Calculated properties

| formula | case | method | remark | result |
|---|---|---|---|---|
| elementary step HCOOH* → COOH* + H* on CO-covered Ru(0001) with 9.8 preadsorbed CO per nm² | 1.02 nm² of surface per periodic cell | r2SCAN+rVV10//rev-vdW-DF2 | the same calculation in rev-vdW-DF2 missed its lab check on clean surfaces' barriers | transition-state energy relative to the adsorbed reactant 1.01 eV; E_a,rev (from separately adsorbed products) 1.06 eV; transition-state energy relative to that on the clean surface, both referenced to the gas phase 0.56 eV |
| dissociation of adsorbed CH2CCH into adsorbed CH2 and CHC on the Si-terminated NiSi2(111) surface | - | r2SCAN+rVV10//rev-vdW-DF2 | the same calculation in rev-vdW-DF2 missed its lab check | transition-state energy relative to the adsorbed reactant 2.31 eV |
| the reaction CHCHNH* → CHCHN* + H* on Al/Ni-terminated NiAl(110) | - | rev-vdW-DF2 | this method missed its lab check | transition-state energy relative to the adsorbed reactant 1.32 eV |
| the reaction SiClF2* → SiF2* + Cl* on Ni/Si-terminated NiSi(010) (axes b < a < c) | - | rev-vdW-DF2 | this method missed its lab check | transition-state energy relative to the adsorbed reactant 0.11 eV |
| the reaction CHCHC(O)CHCCHC* → CCHCCHCO* + C2H2* on Ni(111) | - | r2SCAN+rVV10//rev-vdW-DF2 | the same calculation in rev-vdW-DF2 missed its lab check | transition-state energy relative to the adsorbed reactant 0.64 eV |
| SiCl2F_ads → SiCl2_ads + F_ads on silicon-terminated Mo3Si(110) | - | RPBE//rev-vdW-DF2 | - | transition-state energy relative to the adsorbed reactant 0.59 eV |
| the reaction HCOOH* → HCOO* + H* on Ir(111) | - | r2SCAN+rVV10//rev-vdW-DF2 | the same calculation in rev-vdW-DF2 missed its lab check | transition-state energy relative to the adsorbed reactant 0.41 eV; transition-state energy relative to the gas-phase reactant -0.55 eV |
| dissociation of Co(CH3N(CH3)CH2CHN(CH3)CH3)Cl2* into CoCl2* and CH3N(CH3)CH2CHN(CH3)CH3* on Al/Co-terminated CoAl(110) | - | r2SCAN+rVV10//rev-vdW-DF2 | the same calculation in rev-vdW-DF2 missed its lab check; the energy of spin polarization is rev-vdW-DF2's; the barrier may be far too high, as the path may not begin at the reactant's lowest pose; the slab's lower magnetic state isn't used | transition-state energy relative to the adsorbed reactant 1.05 eV |
| reaction CHNH2* → CHNH* + H* on Si-terminated ZrSi2(021) (axes c < a < b) | - | optB88-vdW//rev-vdW-DF2 | the same calculation in rev-vdW-DF2 missed its lab check | transition-state energy relative to the adsorbed reactant 0.84 eV |
| TiHNCl* dissociation to TiNCl* + H* on the TiN(100) surface exposing both N and Ti | - | RPBE//rev-vdW-DF2 | - | transition-state energy relative to the adsorbed reactant 1.64 eV |
| reaction Co(acac)* → Co* + acac* on Si-terminated CoSi2(111) | acac: acetylacetonate | optB88-vdW//rev-vdW-DF2 | the same calculation in rev-vdW-DF2 missed its lab check; the barrier may be too low, as DFT didn't follow the whole path | transition-state energy relative to the adsorbed reactant 0.51 eV |
| reaction W((CH3)3CN)2(N(CH3)2)2* → W(CH3C(CH2)(CH3)N)((CH3)3CN)(N(CH3)2)2* + H* on W(110) | - | optB88-vdW//rev-vdW-DF2 | the same calculation in rev-vdW-DF2 missed its lab check | transition-state energy relative to the adsorbed reactant 0.64 eV; transition-state energy relative to the gas-phase reactant -3.97 eV |